Simulation summary

With r2SCAN+D3(BJ), we obtain for C₂₂H₁₄N₂O₂S (C2/c) (-0.8% biaxial strain in the (100) plane) (remark: doubtful) an average electron effective mass of 3.63 m0.
With MACE-MPA-0 (machine-learned potential), we obtain for TaW₂C₂ (R3̄m) (remark: without LO-TO splitting) a maximum zone-center phonon frequency (no LO-TO splitting) of 553 cm-1.